In2La2N3F3 (space group #6) was studied in PBEsol, where its directionally averaged hole effective mass (harmonic mean) equals 2.604 m0.
Ge5Si7 (space group #8) (+1% biaxial strain in the (001) plane, other dimensions held) was studied in GFN1-xTB (tight binding), where its directionally averaged hole effective mass (harmonic mean) equals 0.235 m0.